Ti2TaGe (Fm-3m, #225), with the lattice vectors of Ti2TaSn by rev-vdW-DF2 -> computed band gap 0.00 eV
ZnRu2B2 (P4/mbm, #127) by r2SCAN -> density 9.396 g/cm³, mean distance to the nearest neighbour 2.197 Å, lattice constant a 6.007 Å, lattice constant c 2.832 Å, mean distance from the Zn site to its 14 nearest neighbours 2.607 Å